1. SnBa₅S₆ in C2/m, (010) surface plane, 6.6 Å film: PBEsol surface energy per unit area 0.74 J/m2
2. Zn₂HgS₂Se in R3m, (11-20) surface plane, 9.8 Å film: MACE-MPA-0 (machine-learned potential) surface energy per unit area 0.14 J/m2